{"compound": "1000 °C-grown WS2 + 20% MoS2 alloy (anion share 0.87, Nb dopant at 10^20.6 atoms/cm³)", "method": "Our DFT code (r2SCAN)", "remark": "in holes, at the solubility limit", "common logarithm of the doping limit per cubic centimetre": 20.82}
{"compound": "670 °C-grown GaAs + 10% GaP alloy (anion share 0.1, Be dopant at 10^16.91 atoms/cm³)", "method": "VASP (PBEsol with hybrid band edges)", "remark": "in holes, at the solubility limit", "common logarithm of the doping limit per cubic centimetre": 18.87}
{"compound": "Tl-doped SnO (10^18.21 cm⁻³) grown at 550 °C with an anion share of 1", "method": "VASP (PBEsol)", "remark": "in holes, at the solubility limit", "common logarithm of the doping limit per cubic centimetre": 19.76}
{"compound": "1000 °C-grown AlP + 10% InP alloy (anion share 0.7, Be dopant at 10^19.34 atoms/cm³)", "method": "Our DFT code (r2SCAN)", "remark": "in holes, at the solubility limit", "common logarithm of the doping limit per cubic centimetre": 19.18}
{"compound": "WS2 with 5% MoS2, doped with 10^20.25 cm⁻³ Nb, grown at 900 °C with anion share 0.7", "method": "HSE06 defect energies with mass action", "remark": "in holes, at the solubility limit", "common logarithm of the doping limit per cubic centimetre": 20.42}
{"compound": "GaAs, doped with 10^16.91 cm⁻³ Be, grown at 650 °C with anion share 0.1", "method": "Our DFT code (r2SCAN)", "remark": "in holes, at the solubility limit", "common logarithm of the doping limit per cubic centimetre": 19.59}
{"compound": "Al-doped 4H-SiC (N_Al = 10^18.95 cm⁻³, T_growth = 1900 °C, anion share = 1)", "method": "HSE06 defect energies in mass action", "remark": "in holes, at the solubility limit", "common logarithm of the doping limit per cubic centimetre": 18.85}
{"compound": "CdTe with 20% CdSe, doped with 10^18.5 cm⁻³ P, grown at 1000 °C with anion share 0.3", "method": "HSE (33% exchange) defect energies with mass action", "remark": "in holes, at the solubility limit", "common logarithm of the doping limit per cubic centimetre": 17.43}
{"compound": "800 °C-grown ZnTe + 10% CdTe alloy (anion share 0.4, As dopant at 10^18.2 atoms/cm³)", "method": "HSE (33% exact exchange) defect energies in mass action", "remark": "in holes, at the solubility limit", "common logarithm of the doping limit per cubic centimetre": 19.06}
{"compound": "boron-doped diamond (C) with [B] = 10^19 cm⁻³ grown at 1700 °C", "method": "Our DFT code (r2SCAN)", "remark": "in holes, at the solubility limit", "common logarithm of the doping limit per cubic centimetre": 20.28}
{"compound": "Li-doped ZnTe (10^16.8 cm⁻³) grown at 600 °C with an anion share of 0.98", "method": "Our DFT code (r2SCAN)", "remark": "in holes, at the solubility limit", "common logarithm of the doping limit per cubic centimetre": 20.02}
{"compound": "Si-doped AlGaN (30% Al, [Si] = 10^19.45 cm⁻³) grown at 1150 °C with Δμ(N) = −1 eV", "method": "Our DFT code (r2SCAN, Freysoldt)", "remark": "the most electrons that any dose of the donor gives", "common logarithm of the doping limit per cubic centimetre": 20.04}
{"compound": "700 °C-grown WSe2 + 40% WS2 alloy (anion share 0.8, Nb dopant at 10^19.5 atoms/cm³)", "method": "VASP (PBEsol)", "remark": "in holes, at the solubility limit", "common logarithm of the doping limit per cubic centimetre": 20.83}
{"compound": "GaAs–AlAs alloy (25% AlAs) doped with Be to 10^18.8 cm⁻³, grown at 400 °C, anion share 1 and a hydrogen partial pressure of 10^−1 bar, with a post-growth anneal at 400 °C", "method": "VASP (PBEsol)", "remark": "in holes, at the solubility limit", "common logarithm of the doping limit per cubic centimetre": 19.62}
{"compound": "Zn-doped SiGe (30% Ge, [Zn] = 10^18.7 cm⁻³) grown at 700 °C", "method": "Our DFT code (r2SCAN)", "remark": "in holes, at the solubility limit", "common logarithm of the doping limit per cubic centimetre": 15.78}
{"compound": "850 °C-grown Si with 10^20/cm³ Ga doping", "method": "VASP (PBEsol with hybrid band edges)", "remark": "in holes, at the solubility limit", "common logarithm of the doping limit per cubic centimetre": 19.35}
{"compound": "600 °C-grown GaAs + 32% AlAs alloy (anion share 0.5, Be dopant at 10^18.85 atoms/cm³)", "method": "VASP (PBEsol)", "remark": "in holes, at the solubility limit", "common logarithm of the doping limit per cubic centimetre": 20.14}
{"compound": "MoTe2, doped with 10^18.5 cm⁻³ Sb, grown at 650 °C with anion share 0", "method": "VASP (PBEsol)", "remark": "in holes, at the solubility limit", "common logarithm of the doping limit per cubic centimetre": 18.57}
{"compound": "1100 °C-grown WS2 + 30% WSe2 alloy (anion share 0.7, Ta dopant at 10^20.6 atoms/cm³)", "method": "HSE06 defect energies with mass action", "remark": "in holes, at the solubility limit", "common logarithm of the doping limit per cubic centimetre": 20.84}
{"compound": "Tl-doped SnS (10^18.21 cm⁻³) grown at 550 °C with an anion share of 1", "method": "Our DFT code (r2SCAN)", "remark": "in holes, at the solubility limit", "common logarithm of the doping limit per cubic centimetre": 20.45}
{"compound": "CuAlO2–CuGaO2 alloy (50% CuGaO2) doped with Mg to 10^20.14 cm⁻³, grown at 900 °C, anion share 0.5, copper share 1 and a hydrogen partial pressure of 10^−2 bar, with a post-growth anneal at 600 °C", "method": "Our DFT code (r2SCAN)", "remark": "hydrogen from H2 or its compound with the anion, whichever gives it the lower chemical potential; in holes, at the solubility limit", "common logarithm of the doping limit per cubic centimetre": 20.99}
{"compound": "650 °C-grown SnS + 50% SnSe alloy (anion share 1, Li dopant at 10^19.6 atoms/cm³)", "method": "Our DFT code (r2SCAN)", "remark": "in holes, at the solubility limit", "common logarithm of the doping limit per cubic centimetre": 20.59}
{"compound": "400 °C-grown GaAs + 25% AlAs alloy (anion share 0.39, Cd dopant at 10^18.65 atoms/cm³)", "method": "VASP (PBEsol)", "remark": "in holes, at the solubility limit", "common logarithm of the doping limit per cubic centimetre": 17.30}
{"compound": "600 °C-grown ZnTe + 32% MgTe alloy (anion share 1, Ag dopant at 10^17.3 atoms/cm³)", "method": "VASP (PBEsol)", "remark": "in holes, at the solubility limit", "common logarithm of the doping limit per cubic centimetre": 19.23}
{"compound": "annealed Ga-doped Ge (Ga content 10^20.45 cm⁻³, growth temperature 600 °C, hydrogen pressure during growth 10^−4 bar, annealing temperature 600 °C)", "method": "Our DFT code (r2SCAN)", "remark": "in holes, at the solubility limit", "common logarithm of the doping limit per cubic centimetre": 20.75}
{"compound": "sodium-doped SnSe with a dopant concentration of 10^18.15 cm⁻³, annealed at 275 °C after growth at 325 °C, an anion share of 1 and a hydrogen partial pressure of 10^−2.5 bar", "method": "HSE (33% exact exchange) defect energies in mass action", "remark": "in holes, at the solubility limit", "common logarithm of the doping limit per cubic centimetre": 18.90}
{"compound": "GaP (Zn doping 10^17.5/cm³, S doping 10^17.3/cm³, growth temp. 1000°C, anion share 0)", "method": "VASP (PBEsol)", "remark": "in holes, at the solubility limit", "common logarithm of the doping limit per cubic centimetre": 19.87}
{"compound": "P-doped MoS2 (10^17.85 cm⁻³) grown at 680 °C with an anion share of 0.65", "method": "VASP (PBEsol with hybrid band edges)", "remark": "in holes, at the solubility limit", "common logarithm of the doping limit per cubic centimetre": 15.96}
{"compound": "sodium-doped SnO with a dopant concentration of 10^19.9 cm⁻³, annealed at 275 °C after growth at 700 °C, an anion share of 1 and a hydrogen partial pressure of 10^−2.5 bar", "method": "VASP (PBEsol)", "remark": "hydrogen from H2 or its compound with the anion, whichever gives it the lower chemical potential; in holes, at the solubility limit", "common logarithm of the doping limit per cubic centimetre": 19.66}
{"compound": "550 °C-grown GaSb + 20% GaAs alloy (anion share 0.42, Zn dopant at 10^15.3 atoms/cm³)", "method": "Our DFT code (r2SCAN)", "remark": "in holes, at the solubility limit", "common logarithm of the doping limit per cubic centimetre": 20.55}
{"compound": "ZnTe with 11% ZnSe, doped with 10^17.62 cm⁻³ P, grown at 1000 °C with anion share 0.31", "method": "VASP (PBEsol)", "remark": "in holes, at the solubility limit", "common logarithm of the doping limit per cubic centimetre": 20.19}
{"compound": "Mg-doped InP (10^18.4 cm⁻³) grown at 1000 °C with an anion share of 1", "method": "Our DFT code (r2SCAN)", "remark": "in holes, at the solubility limit", "common logarithm of the doping limit per cubic centimetre": 18.26}